First-principles data

When the (100) surface of LuZrSb (I4/mmm) (8.5 Å film) is calculated with PET-OMat-S (machine-learned potential), the surface energy σ is 1.19 J m-2.
When the bronze-phase TiO2(001) surface (18.8 Å thin film) is calculated with DFT-PBEsol, the surface energy σ is 0.57 J m-2. When TiO2 (rutile, P42/mnm) is measured, the mean surface energy is 2.2 J/m² (anhydrous surface).
We ran PET-MAD-S 1.6 (machine-learned potential) on the AlIn2PAs2(010) surface (Cm) (6.3 Å thin film) and found that its surface energy σ is 0.74 J m-2.
We ran DFT (r2SCAN) on the InCuO2(11-20) surface (R3m) (3.4 Å thin film) (remark: doubtful: it includes the strain energy of another functional's geometry) and found that its surface energy σ is 0.72 J m-2.